First-principles data

r²SCAN+rVV10 gives Ni₂Zn₃Zr (P6/mmm) a volume of 13.8 Å³/atom.
MS-B86bl gives L12 PtPd3 (Pm-3m) a density of states within about 0.2 eV of the Fermi level of 1.782 states/eV per atom.
r²SCAN gives Br₂Li₄NNa (R3̄m) (remark: without LO-TO splitting) a highest zone-center phonon frequency of 680 cm-1.
r²SCAN predicts that S₅Sn₄ (I4/m) ((110) biaxial strain, ε = +2.4%) has a density of states within about 0.2 eV of the Fermi level of 0.390 states/eV per atom, an energy relative to the unstrained cell of 6.616 meV/atom and a mean in-plane stress, positive in tension of 1.439 GPa.